Computed values

A Sb atom (in C2H7NOSb; bonded to O and N, and to O of the surface) of the adsorbed product of the step O-Sb(NMe2)2* + H2O → O-Sb(NMe2)(OH)* + HNMe2 (earlier: Sb(NMe2)3 binds at O-H and loses NMe2 as HNMe2) on α-cristobalite SiO2(101) with 4.9 single silanols per nm² (coverage 0.61 per nm²) was studied in r2SCAN ΔSCF on r2SCAN+rVV10 geometries (remark: not checked against measurements; the product may have lower forms), where its initial-state part of the Sb 3d5/2 shift (relative to Sb bonded to 3 N in gaseous Sb(NMe2)3) equals 2.09 eV.